First-principles data

Compound; Space group; Theory; Result
CrTaS₄; P2/m; r2SCAN+rVV10; "mean atoms-in-molecules (AIM) basin volume for Cr 9.3 Å³; mean atoms-in-molecules (AIM) basin volume for Ta 11.6 Å³; mean atoms-in-molecules (AIM) basin volume for S 24.6 Å³"
LiInSnCl₄; P2₁/m; r2SCAN+rVV10; "mean atoms-in-molecules (AIM) charge on Li 0.90 e; mean atoms-in-molecules (AIM) charge on In 0.81 e; mean atoms-in-molecules (AIM) charge on Sn 1.28 e; mean atoms-in-molecules (AIM) charge on Cl -0.75 e"
Cs₄Ga₂Se₅; P1̄; r2SCAN+rVV10; "band gap pressure coefficient 20.7 meV/GPa; calculated volumetric deformation potential of the energy gap -0.29 eV; calculated dE_g^dir/d ln V -0.19 eV; inverse volume compressibility 14.2 GPa"
FrNH₂; P2₁/m; r2SCAN meta-GGA; "V_zz at the Fr nucleus -6.41 ×10²¹ V/m²; asymmetry parameter η of the Fr EFG tensor 0.32; V_zz at the N nucleus -7.50 ×10²¹ V/m²; asymmetry parameter η of the N EFG tensor 0.78; modulus of the nitrogen nuclear quadrupole coupling e²Qq/h 3.71 MHz; highest NQR transition frequency for N 3.50 MHz"